First-principles data

* clean C54 TiSi<sub>2</sub>(001) surface, surface Ti atom (bonded to 8 Si, and to N of the adsorbate; 0.1 Å above the adsorbate-free surface's top heavy atom) beside reacted HfCp(NMe2)3 (split into C6H18HfN3 (on Si and Ti) and C5H5 (on Ti)), adsorbed at an areal density of 0.64/nm²: r2SCAN ΔSCF on r2SCAN+rVV10 geometries (remark: its lab check passed, but had no case like this; the thin slab distorts; the surface is metastable, as it has a lower form; other products may be lower) Ti 2p3/2 CLS relative to the substrate component 0.61 eV, ΔBE_initial(Ti 2p3/2) vs. substrate peak 0.89 eV, final-state component of the Ti 2p3/2 CLS (referenced to the substrate line) -0.28 eV
* amorphous Al<sub>2</sub>O<sub>3</sub> surface with OH at an areal density of 7.2 nm⁻², Ti atom (bonded to 4 O, and to O of the surface) of intact adsorbed Ti(OiPr)4, adsorbed at an areal density of 0.45/nm²: PBEsol ΔSCF on r2SCAN+rVV10 geometries (remark: not checked against measurements; one small patch, and a learned potential made the glass; the surface is metastable, as it has a lower form; a bond of the surface opens; less sure, as electrons probably drifted into a level that the hole pulls down; less sure for a transition metal in a compound) core-level Ti 2p3/2 binding-energy shift (relative to Ti bonded to 4 O in gaseous Ti(OiPr)4) 0.74 eV
* (001)-oriented anatase TiO<sub>2</sub> after surface hydroxylation (4.7 × 10¹⁴ terminal OH groups/cm²), surface Ti atom (bonded to 6 O; 1.4 Å below the adsorbate-free surface's top heavy atom) beside intact adsorbed Si(nPr)(OMe)3, adsorbed at an areal density of 0.78/nm²: r2SCAN ΔSCF on r2SCAN+rVV10 geometries (remark: its lab check passed, but had no case like this; the real surface's full reconstruction is left out; less sure for a transition metal in a compound) Ti 2p3/2 CLS relative to the substrate component -0.18 eV, ΔBE_initial(Ti 2p3/2) vs. substrate peak -0.46 eV, final-state component of the Ti 2p3/2 CLS (referenced to the substrate line) 0.28 eV
* bare TiN(100) surface, surface Ti atom (bonded to 5 N, and to F of the adsorbate; 0.1 Å below the adsorbate-free surface's top heavy atom) beside intact adsorbed CH3F, adsorbed at an areal density of 0.86/nm²: PBEsol ΔSCF on r2SCAN+rVV10 geometries (remark: its lab check passed, but had no case like this) Ti 2p3/2 CLS relative to the substrate component 0.11 eV
* bare GaAs(110) surface, Ti atom (in Cl3Ti; bonded to 3 Cl, and to As of the surface) of the adsorbed product of the step TiCl4 → TiCl3* + Cl*, adsorbed at an areal density of 0.74/nm²: HSE06 ΔSCF on r2SCAN+rVV10 geometries (remark: not checked against measurements; the product may have lower forms; less sure, as electrons probably drifted into a level that the hole pulls down; less sure for a transition metal in a compound) Ti 2p3/2 binding energy shift relative to Ti bonded to 4 Cl in gas-phase TiCl<sub>4</sub> -3.53 eV